DFT results

| formula | symmetry | method | result |
|---|---|---|---|
| Ga$_{3}$Ir$_{4}$TaY$_{2}$ | P-4m2 | r²SCAN | field gradient Vzz (Ta) 2.12 ×10²¹ V/m²; quadrupole coupling size (Ta) 163 MHz; highest NQR line (Ta) 34.9 MHz |
| NbPtGa | P63/mmc | r²SCAN | field gradient Vzz (Pt) 11.6 ×10²¹ V/m²; field gradient's asymmetry (Pt) 0.00 |
| IrNiKF$_{6}$ | Imma | r2SCAN+U | field gradient Vzz (Ir) 9.54 ×10²¹ V/m²; field gradient's asymmetry (Ir) 0.29; quadrupole coupling size (Ir) 188 MHz; highest NQR line (Ir) 95.5 MHz |
| UAuFrTe$_{3}$ | Cmcm | r2SCAN+rVV10 | field gradient Vzz (Au) -4.89 ×10²¹ V/m²; field gradient's asymmetry (Au) 0.19; quadrupole coupling size (Au) 64.6 MHz; highest NQR line (Au) 32.5 MHz |
| V3AuN | Imma | r²SCAN | field gradient Vzz (Au) -11.8 ×10²¹ V/m²; field gradient's asymmetry (Au) 0.16; quadrupole coupling size (Au) 156 MHz; highest NQR line (Au) 78.5 MHz |
| Sr4Ca3Pd2 | C2/m | r²SCAN | field gradient Vzz (Pd) 4.25 ×10²¹ V/m²; field gradient's asymmetry (Pd) 0.56; quadrupole coupling size (Pd) 67.8 MHz; highest NQR line (Pd) 19.3 MHz |
| NiPt3B | R-3m | r²SCAN | field gradient Vzz (B) -0.37 ×10²¹ V/m²; quadrupole coupling size (B) 0.363 MHz; highest NQR line (B) 0.182 MHz |
| GaLa$_{3}$O | C2/m | r2SCAN+rVV10 | field gradient Vzz (Ga) 4.88 ×10²¹ V/m²; field gradient's asymmetry (Ga) 0.45; quadrupole coupling size (Ga) 20.2 MHz; highest NQR line (Ga) 10.4 MHz; field gradient Vzz (O) 0.63 ×10²¹ V/m²; field gradient's asymmetry (O) 0.53 |
| IrFeMn$_{2}$P$_{2}$ | Pmc2$_{1}$ | r²SCAN | field gradient Vzz (Ir) -4.87 ×10²¹ V/m²; field gradient's asymmetry (Ir) 0.02; quadrupole coupling size (Ir) 96.0 MHz; highest NQR line (Ir) 48.0 MHz |
| Y2Ir3PtSi4 | P-4m2 | r²SCAN | field gradient Vzz (Pt) 1.93 ×10²¹ V/m²; field gradient's asymmetry (Pt) 0.00 |
| AuIr$_{3}$Ca$_{2}$Ge$_{4}$ | P-4m2 | r²SCAN | field gradient Vzz (Au) 15.1 ×10²¹ V/m²; field gradient's asymmetry (Au) 0.00 |
| In$_{2}$PtBaGe | I4mm | r²SCAN | field gradient Vzz (Pt) -8.33 ×10²¹ V/m²; field gradient's asymmetry (Pt) 0.00 |
| IrRhSr$_{2}$Si$_{2}$ | P-4m2 | r2SCAN+rVV10 | field gradient Vzz (Ir) 7.33 ×10²¹ V/m²; field gradient's asymmetry (Ir) 0.00; quadrupole coupling size (Ir) 145 MHz; highest NQR line (Ir) 72.4 MHz |
| AuNi$_{2}$Ti$_{3}$ | P-3m1 | r²SCAN | field gradient Vzz (Au) -3.23 ×10²¹ V/m²; field gradient's asymmetry (Au) 0.00 |
| GaInAuCa | Cmc2$_{1}$ | r²SCAN | field gradient Vzz (Au) -8.29 ×10²¹ V/m²; field gradient's asymmetry (Au) 0.36 |
| Pt$_{3}$Pu$_{5}$ | P6$_{3}$/mcm | r²SCAN | field gradient Vzz (Pt) -11.5 ×10²¹ V/m²; field gradient's asymmetry (Pt) 0.60 |